Calculated properties

AgTaO3/BaSnO3, strained to NdScO3 (001) | a dielectric-dependent hybrid + spin-orbit coupling | hole barrier from the first layer into the second: 1.072 eV | theoretical first layer's gap: 3.193 eV | theoretical second layer's gap: 3.632 eV
PbSnO3/LaScO3, strained to NdScO3 (001) | a dielectric-dependent hybrid + spin-orbit coupling | hole barrier from the first layer into the second: 0.646 eV | theoretical first layer's gap: 3.064 eV | theoretical second layer's gap: 6.184 eV